Formula & Case & Theory & Remark & Clamped-ion permittivity ε$_{∞}$,a & Optical dielectric constant along the b axis & ε$_{∞}$ (E ∥ c) \\
\hline
(Zn, Sb) co-doped rutile TiO$_{2}$ with 4 Zn and 8 Sb on Ti sites in 12 formula units & minimum-energy configuration among those sampled, fully optimized, P42/mnm symmetry, axes as in undistorted rutile, ordered a ≤ b & PBEsol on r2SCAN+rVV10 geometries & this method missed its lab check & 4.62 & 4.62 & 4.94 \\